First-principles data

[DFT (r2SCAN)] α-Al2O3, point defect Be(Al), lowest-energy configuration for each charge state (remark: not checked against measurements): transition level above valence band (0/-1) = 0.55 eV, pressure coefficient of the transition level's height above the valence band (0/-1) = -3 meV/GPa, pressure coefficient of the transition level's depth below the conduction band (0/-1) = 53 meV/GPa
[rev-vdW-DF2] clean Ru(0001), ordered monolayer of the carboxylic acid C11H5F17O2 (R-COOH → RCOO* + ½ H2, R = 1H,1H,2H,2H-perfluorodecyl), 3.17 molecules/nm², 2 per cell (remark: not checked against measurements): reaction energy per molecule (from the uncoated surface and the gas, negative if favourable) = -1.97 eV, reaction energy per area (from the uncoated surface and the gas, negative if favourable) = -6.3 eV/nm², work function of the uncoated surface = 5.34 eV